According to r2SCAN, 4H-SiC:P (P63mc, [P] = 3.0×10²¹ cm⁻³, 6.25% of C sites) (neutral impurity under periodic boundary conditions, hexagonal-layer site surrounded by 4 Si, site-symmetry group 3m, cell held at the undoped r2SCAN lattice, without spin-orbit coupling) (remark: not checked against measurements; another form is close in energy, and other methods may prefer it; its carriers are neither clearly free nor bound; the conduction band edge is ill-defined) has a shift on doping of the fourth-lowest level into which the conduction band edge splits of 0.163 eV and a spectral weight of the fourth-lowest level into which the conduction band edge splits of 17 %.
According to HSE06 on r2SCAN geometries, 4H-SiC (P63mc) with Sn on 6.25% of the Si sites (3.0×10²¹ cm⁻³) (periodic array of neutral dopants, site beside 4 C (hexagonal), at the undoped r2SCAN lattice, site symmetry 3m, no spin-orbit coupling) (remark: not checked against measurements; another form is close in energy, and other methods may prefer it) has a shift on doping of the fourth-lowest level into which the conduction band edge splits of 0.332 eV and a spectral weight of the fourth-lowest level into which the conduction band edge splits of 9 %.
According to LAK on r2SCAN+rVV10 geometries, 2H-WS2 (P63/mmc) with Cl on 6.25% of the S sites (2.3×10²¹ cm⁻³) (bulk layered crystal, periodic array of neutral dopants, at the undoped r2SCAN+rVV10 lattice, no spin-orbit coupling) (remark: not checked against measurements; dopant states pin the Fermi level, so the carrier count is an estimate) has a shift on doping of the fourth-lowest level into which the conduction band edge splits (majority spin) of 0.123 eV and a spectral weight of the fourth-lowest level into which the conduction band edge splits (majority spin) of 10 %.